| Formula | Symmetry | System | Method | Result |
|---|---|---|---|---|
| moly disilicide | P6_222 | - | r²SCAN | electronic permittivity by r2SCAN 29.05 |
| Ag2ZnSiTe4 | I-4 | - | r²SCAN | density 5.69 g/cm³; energy above competing phases -7 meV/atom; cohesive energy 2.85 eV/atom |
| lanthanum thulium scandium oxide (LaTmSc2O6) | Pmc2_1 | (210) face | r²SCAN | surface energy 1.49 J/m² |
| elemental gallium | Ibam | spin-unpolarized | r²SCAN | energy of formation 0.11 eV per atom |
| yttrium gallium nitride (Y4Ga2N) | I4/mmm | - | r²SCAN | resistivity at 300 K of a square wire 8 nm wide in r2SCAN, with any correction for spin-orbit coupling 104.3 μΩ cm; Drude lifetime of the electrons at 300 K in r2SCAN, with any correction for spin-orbit coupling 12.7 fs; phonon-limited resistivity at 77 K by Ziman's formula 15.16 μΩ cm; plasma energy in r2SCAN, with any correction for spin-orbit coupling 2.23 eV; rise of the phonon-limited resistivity with temperature at 300 K in r2SCAN, with any correction for spin-orbit coupling 0.351 % per K; ratio of the highest to the lowest resistivity by direction in r2SCAN, with any correction for spin-orbit coupling 1.59 |
| SrBeSbF | P4/nmm | - | HSE | computed band gap 1.17 eV |
| Li-Pd-Ga compound LiPd2Ga | P4/mmm | - | r²SCAN | density 8.84 g/cm³; energy above competing phases 27 meV/atom; cohesive energy 3.83 eV/atom; states at Fermi level 0.20 per eV per atom |
| zirconium tungsten nitride (ZrW2N4) | Pmc2_1 | - | r²SCAN | density 10.72 g/cm³; energy above competing phases 42 meV/atom; cohesive energy 6.91 eV/atom |
| Ba-Ag-Bi compound Ba2AgBi | Amm2 | - | r2SCAN+rVV10 | bulk modulus 29 GPa |
| ScAsS(101) surface | P4/nmm | - | r²SCAN | surface energy 0.55 J/m² |
| Hf3GeO8 | I-42m | - | r²SCAN | hydrostatic piezoelectric coefficient 0.0 pC/N; largest piezoelectric shear coefficient 165.9 pC/N; largest coupling of a shear thickness vibration 66.2 % |
| ZnSb2O4 | P42/mbc | - | HSE | computed band gap 3.54 eV |